Calculated properties

With HSE06, we obtain for a defect pair of oxygen incorporated on the selenium sublattice and phosphorus incorporated on the selenium sublattice in 2H-tungsten diselenide (P6₃/mmc, #194) (C_3v-symmetric center with charge -1, 2H host at measured lattice parameters) an average distance between the defect O atom and 3 neighboring W atoms of 2.062 Å and an average distance between the defect P atom and 3 neighboring W atoms of 2.431 Å.